DFT results

| crystal | space group | functional | colour CIELAB (L*) | colour CIELAB (a*) | colour CIELAB (b*) | colour CIELAB (C*) |
|---|---|---|---|---|---|---|
| La2N | P-3m1 | r²SCAN+rVV10 | 71 | 1 | 33 | 33 |
| Ca2Cu3IrSn4 | P-4m2 | r2SCAN | 78 | 8 | 8 | 11 |
| BaZn11 | I4_1/amd | r2SCAN | 89 | 0.00 | 1 | 1 |
| CoMn | Imma | r2SCAN | 74 | 0.00 | -3 | 3 |